1. KUS3 (Pnma): an independent-particle absorption spectrum (r2SCAN, shifted to HSE06's gap) calculated height of the onset of absorption above the band gap 0.40 eV, birefringence at 589 nm 0.193, refractive index at 589 nm 2.56